First-principles data

| Crystal | Symmetry | System | Theory | Remark | Result |
|---|---|---|---|---|---|
| near-interface C interstitial in nitrided SiO2/4H-SiC on the polar faces | - | 2.2 Å into the amorphous SiO2 from interface 2, the C face, (000-1), of 4H-SiC against nitrided SiO2, bonded to 1 O + 1 Si at charge +2, bonded to 1 O + 2 Si at charge -2 | HISS | one site in one model; a metastable level in HSE06; includes a wider rearrangement of the stack; not converged with the cell's size; the same calculation in HSE06 missed its lab check | thermodynamic transition level ε(+2/+1) relative to the 4H-SiC valence band maximum 1.85 eV |
| ZnTe | F-43m | interstitial H, net spin 0 μB at charge +1 and 1 μB at charge 0 | r²SCAN | one charge is never the lowest (negative U); this method missed its lab check | (+/0) defect level above the top of the valence band 1.22 eV; (+/0) defect level below the bottom of the conduction band 0.58 eV |
| Zn2SnO4 (P4122), with 3.12% of O replaced by F (1.5 × 10^21 cm^-3) | - | neutral periodic dopants (3 Zn, 1 Sn neighbours), undoped r2SCAN lattice, 1 site symmetry, no spin-orbit | r²SCAN | not checked against measurements; another form is close in energy, and other methods may prefer it | Fermi level referenced to the CBM in the charged, jellium-compensated undoped cell with as many conduction electrons 1.388 eV |
| the reaction PH2* → PH* + H* on Si-terminated Mo5Si3(110) | - | - | rev-vdW-DF2 | not checked against measurements | surface reaction energy ΔE, each adsorbate in its own cell 0.07 eV |
| interstitial F in amorphous In-Ga oxide (In:Ga = 2:1) | - | charge -1, as a fluoride ion, with F bonded to Ga at 1.98 Å, In at 2.26 Å | r²SCAN | a learned potential made the glass | highest local vibrational mode frequency of the defect (harmonic, frozen host) 356 cm⁻¹; QTAIM charge of that F atom -0.80 e |
| the gas-phase ligand exchange Nb(N(CH3)2)5 + BH3 → NbH(N(CH3)2)4 + BH2N(CH3)2 | - | - | transition-state theory with Eckart tunneling on r²SCAN-D4//ωB97X-D3(BJ) | not checked against measurements; in ωB97M-V at 300 °C it's limited by collisions, so only an upper bound; overstated, as the saddle lies below the reactants | log10 k at 100 °C (high-pressure limit, k in cm³ molecule⁻¹ s⁻¹) -9.2; log10 k at 200 °C (high-pressure limit, k in cm³ molecule⁻¹ s⁻¹) -9.2; log10 k at 300 °C (high-pressure limit, k in cm³ molecule⁻¹ s⁻¹) -9.1; log10 k at 400 °C (high-pressure limit, k in cm³ molecule⁻¹ s⁻¹) -9.1 |
| protolytic ligand substitution of MoBr4(g) with CH3CH(CH3)OH(g) that produces Mo(CH3CH(CH3)O)Br3(g) and releases HBr(g) | - | - | PW6B95-D3(BJ)//ωB97X-D3(BJ) | the same calculation in ωB97M-V missed its lab check on activation energies; the saddle lies below the separated products | enthalpic barrier at 298 K from infinitely separated reactants along the triplet reaction path 3.9 kJ mol⁻¹ |
| amorphous ternary oxide containing indium and gallium in a mole ratio of 1 to 1 | - | Ga atom (bonded to 4 O; 3.26 Å from the defect) at interstitial H (charge -1; as a hydroxyl; nearest metals Ga at 2.4 Å, In at 2.5 Å, In at 2.6 Å, Ga at 3.1 Å and In at 3.2 Å) | r²SCAN | such values missed their lab check; a learned potential made the glass; metals trap two of the electrons, and in HSE06 such forms are almost never as stable as charge +1; includes a lasting rearrangement of the glass | nuclear quadrupole coupling constant C_Q of ⁷¹Ga -18.1 MHz; asymmetry parameter of the nuclear quadrupole interaction 0.62 |